Calculated properties

We ran r2SCAN+rVV10 on the reaction Si-CH3 + H2 → Si-H + CH4 of one molecule with one Si-CH3 bond in hydrogenated amorphous silicon carbonitride (SiCN:H) with 39% H (modelled as Si36N22C28H54) (at one 1.87 Å bond picked as typical, with the attacked Si bonded to 2 N and 2 C, and the leaving C to 3 H and 1 Si at angles of 107°, 111° and 115° to the bond, at the transition state) (remark: the glass is a bond-switching model; other bonds change too) and found that its q$_{Bader}$(attacked Si) is 2.92 e, its atoms-in-molecules (AIM) net charge of the leaving carbon is -0.44 e, its QTAIM charge of the molecule's attacking H atom is -0.44 e and its Bader charge on the transferred H atom is 0.09 e.
We ran r2SCAN+rVV10 on the reaction Si-O + H2O → Si-OH + H-O of one molecule with one Si-O bond in densified SiO$_{2}$ glass (at one 1.64 Å bond picked for a low product, with the attacked Si bonded to 4 O, and the leaving O to 2 Si at an angle of 123° to the bond, in the product) (remark: the glass is a bond-switching model) and found that its q$_{Bader}$(attacked Si) is 3.26 e, its atoms-in-molecules (AIM) net charge of the leaving oxygen is -1.48 e, its Bader charge of the molecule-derived O is -1.47 e and its Bader charge on the transferred H atom is 0.67 e.
We ran r2SCAN+rVV10 on the reaction Si-CH3 + NH3 → Si-NH2 + CH4 of one molecule with one Si-CH3 bond in organosilicate glass (SiCOH) with two methyl groups to three Si (modelled as Si27C18O45H54) (at one 1.83 Å bond picked for a low transition state, with the attacked Si bonded to 3 O and 1 C, and the leaving C to 3 H and 1 Si at angles of 110°, 110° and 112° to the bond, at the transition state) (remark: the glass is a bond-switching model) and found that its q$_{Bader}$(attacked Si) is 3.19 e, its atoms-in-molecules (AIM) net charge of the leaving carbon is -0.51 e, its Bader charge of the molecule-derived N is -1.50 e and its Bader charge on the transferred H atom is 0.45 e.